DFT results

cubic TiC (Fm-3m, No. 225), K diffusion by exchange with a vacancy, on the Ti sublattice, in a pair with one Ti vacancy / optB86b-vdW on r²SCAN geometries (remark: not checked against measurements; an upper bound; a lower path may be missing; activation energies built on it missed their lab check) / migration barrier (in all three dimensions) 5.01 eV / top of the highest hop in which the guest moves (above the lowest guest-vacancy pair) 1.30 eV
interstitial O at the NiAl(110)/N-terminated wurtzite AlN(000-1) coincidence interface, most stable interstitial site that displaces no host atom, one solute atom per 0.93 nm², matched at 8:11 surface cells, rotated by 12.4°, AlN strained by 3.7% and -2.7% / r2SCAN (remark: not checked against measurements; an idealized interface, with no sites tried inside the AlN) / segregation energy from an interstitial site in bulk NiAl (negative if bound) -2.86 eV
amorphous oxide with a metal composition of In:Ga:Zn = 1:1:2, O atom (bonded to 1 In and 2 Ga; 2.74 Å from the defect) at an O vacancy holding one H (charge +1; as H on metal; the missing O was bonded to 1 In, 1 Ga and 2 Zn; nearest metals Ga at 1.8 Å, Zn at 2.2 Å, In at 2.5 Å, Zn at 2.9 Å and Ga at 3.2 Å) / HSE06 on r²SCAN geometries (remark: such values missed their lab check; a learned potential made the glass) / quadrupole coupling C_Q of ¹⁷O 6.05 MHz
bare amorphous HfO2, Cl atom (bonded to Hf of the surface) of reacted SiMe3Cl (split into C3H9Si (on O) and Cl (on Hf)), coverage 0.84 per nm² / PBEsol ΔSCF on r²SCAN+rVV10 geometries (remark: its lab check passed, but had no case like this; one small patch, and a learned potential made the glass; other products may be lower) / core-level Cl 2p3/2 binding energy (from the vacuum level of the adsorbate-free surface, calibrated to one measured line) 203.62 eV
bare Ru(0001), gain peak (mostly the symmetric C-H stretch of CH3 bonded to Ga) in the infrared difference spectrum (after less before, reacting groups only, field normal to the surface, 20 cm-1 line width) of the step GaMe3 → GaMe2* + Me*, 1.0 nm² cell / r²SCAN+rVV10 (remark: such values missed their lab check in r2SCAN+rVV10; the product may have lower forms) / harmonic wavenumber 2996 cm-1
otherwise clean Si0.75Ge0.25(001)-2×1, band of the Si-H stretch of SiH bonded to three Si (one mode per cell) at the reacting site before the step Cl* + H* → HCl(g) (at the two atoms of one dimer (Si-Cl and Si-H)), cell covering 2.4 square nanometres / r²SCAN+rVV10 / harmonic wavenumber 2174 cm-1 / anharmonic wavenumber (Morse estimate) 2094 cm-1 / harmonic wavenumber with D in place of H 1564 cm-1
dissociative electron ionisation of isolated BCl2(NC4H8) (products: BCl2, rearranged NC4H8⁺, 2 e⁻), ligand: pyrrolidino / B2GP-PLYP-D3(BJ)//ωB97X-D3(BJ) (remark: not checked against measurements) / thermochemical threshold energy at 0 K 10.58 eV
bixbyite In2O3, complex formed by interstitial O and Zr incorporated on the In sublattice (O_i–Zr_In), ground-state configuration in each charge state / DD-r²SCAN (remark: the pair may not be bound; the supercell may bias an open shell's anisotropy; not checked against measurements) / lowest principal value of the elastic dipole (positive if it expands the crystal) (charge +2, Fermi level at the valence band top) 9.3 eV / middle principal value of the elastic dipole (positive if it expands the crystal) (charge +2, Fermi level at the valence band top) 10.4 eV / highest principal value of the elastic dipole (positive if it expands the crystal) (charge +2, Fermi level at the valence band top) 15.7 eV